Calculations on a random substitutional alloy of V$_{0.75}$Ti$_{2.25}$O$_5$ in P$\bar{1}$ with HSE06 yield a theoretical band gap of 0.6 eV.
Calculations on a random substitutional alloy of BeTeSe (Se content 24.6%) in F$\bar{4}$3m with HSE06 yield a theoretical band gap of 2.7 eV.
With HSE06, we obtain for a random alloy of Ni0.5Fe0.5TiO3 in R-3 a theoretical band gap of 2.3 eV.
With r2SCAN+rVV10, we obtain for As4 Cd1 Ge1 In2 in I$\bar{4}$2m a theoretical band gap of 0.1 eV.
With r²SCAN, we obtain for Ag1 In1 Th1 in P6$_3$/mmc a theoretical band gap of 0.0 eV.
With HSE06, we obtain for a random substitutional alloy of Ni$_{0.25}$Mg$_{0.75}$PdF$_6$ in R$\bar{3}$ a theoretical band gap of 3.5 eV.
With r2SCAN+rVV10, we obtain for Ba1 Cu2 Sr1 in P6$_3$mc a theoretical band gap of 0.0 eV.
Calculations on a random substitutional alloy of Ni$_{1.5}$Zn$_{1.5}$V$_2$O$_8$ in Cmce with HSE06 yield a theoretical band gap of 4.1 eV.
Calculations on a random substitutional alloy of Sr$_2$V$_{0.25}$Ir$_{0.75}$O$_4$ in I4/mmm with HSE06 yield a theoretical band gap of 0.7 eV.
With HSE06, we obtain for a random alloy of CdGe0.125Si0.875As2 in I-42d a theoretical band gap of 1.4 eV.
With HSE06, we obtain for a random substitutional alloy of V$_{0.75}$Mn$_{0.25}$O$_2$ in Pnma a theoretical band gap of 1.9 eV.
Calculations on a random substitutional alloy of Mo$_{0.359}$W$_{0.641}$S$_2$ in R3m with HSE06 yield a theoretical band gap of 1.5 eV.
With HSE06, we obtain for a random substitutional alloy of LaV$_{0.5}$Sc$_{0.5}$O$_3$ in Pnma a theoretical band gap of 2.7 eV.
With r²SCAN, we obtain for Ti5O2 in C2/c a theoretical band gap of 0.0 eV.
With HSE06, we obtain for a random substitutional alloy of CuAl$_{0.875}$Ga$_{0.125}$S$_2$ in I$\bar{4}$2d a theoretical band gap of 3.0 eV.
With HSE06, we obtain for a random substitutional alloy of (Ga$_{0.875}$Y$_{0.125}$)$_2$Se$_3$ in Cc (remark: The cell didn't keep the structure that is given, since its atoms moved up to 1.1 Å from their sites, so its values are those of a distorted form) a theoretical band gap of 2.1 eV.